Simulation summary

Formula & Symmetry & Method & Result \\
\hline
Ba$_{2}$AgGaN & P2$_{1}$/m, No. 11 & r2SCAN+rVV10 & elastic constant C$_{46}$ -0.3 GPa \\
stannic pyrophosphate (SnP$_{2}$O$_{7}$) & P$\bar{1}$, No. 2 & r²SCAN & elastic constant C$_{44}$ 26.8 GPa; elastic constant C$_{55}$ 37.0 GPa; elastic constant C$_{66}$ 51.4 GPa; elastic constant C$_{14}$ 22.7 GPa; elastic constant C$_{15}$ -4.0 GPa; elastic constant C$_{16}$ 2.4 GPa \\
dibarium germanate (Ba$_{2}$GeO$_{4}$) & P2$_{1}$/m, No. 11 & r²SCAN & elastic constant C$_{44}$ 20.4 GPa; elastic constant C$_{55}$ 29.3 GPa; elastic constant C$_{66}$ 13.3 GPa; elastic constant C$_{15}$ -23.0 GPa; elastic constant C$_{25}$ -2.1 GPa; elastic constant C$_{35}$ -15.0 GPa \\
Ba$_{2}$Sb$_{2}$O$_{5}$ & P2$_{1}$/c, No. 14 & r²SCAN & elastic constant C$_{11}$ 124 GPa; elastic constant C$_{12}$ 41.8 GPa; elastic constant C$_{13}$ 19.9 GPa; elastic constant C$_{22}$ 133 GPa; elastic constant C$_{23}$ 34.8 GPa; elastic constant C$_{33}$ 67.4 GPa \\